Calculated properties

compound  case  theory  remark  result
a-SiO2 with OH coverage of 4.1 nm⁻²  C atom (in C3H8ClOSi; bonded to 3 H and C) of the adsorbed product of the step O-Si(nPr)Cl2* + H2O → O-Si(nPr)Cl(OH)* + HCl (earlier: Si(nPr)Cl3 binds at O-H and loses Cl as HCl), surface coverage 0.69 nm⁻²  r²SCAN+rVV10  one small patch, and a learned potential made the glass; the surface is metastable, as it has a lower form; the product may have lower forms  bond length C-H 1.09 Å; bond length C-C 1.52 Å; height above the adsorbate-free surface's top heavy atom 2.5 Å
F/Si(100)-(2×1) (1 ML, one F per dimer atom)  C atom (in CH3; bonded to 3 H, and to Si of the surface) of reacted GaMe3 (split into C2H6Ga (on Si) and CH3 (on Si)), surface coverage 0.85 nm⁻²  r²SCAN+rVV10  other products may be lower  bond length C-H 1.09 Å; bond length C-Si (to the surface) 1.89 Å; height above the adsorbate-free surface's top heavy atom -0.4 Å
pristine Ru(0001)  C atom (bonded to H, 2 C and Co; one of 5 alike) of intact adsorbed CoCp(CO)2, surface coverage 0.99 nm⁻²  r²SCAN+rVV10  at best metastable, as a reacted form is lower  bond length C-H 1.08 Å; shortest bond length C-C 1.42 Å; longest bond length C-C 1.43 Å; bond length C-Co 2.07 Å; height above the adsorbate-free surface's top heavy atom 3.6 Å
pristine Mo(110)  C atom (in C2H6N; bonded to 3 H and N; one of 2 alike) of the adsorbed product of the step Ti(NMe2)4 → Ti(NMe2)3* + NMe2*, surface coverage 0.89 nm⁻²  r²SCAN+rVV10  the product may have lower forms  bond length C-H 1.10 Å; bond length C-N 1.47 Å; height above the adsorbate-free surface's top heavy atom 2.8 Å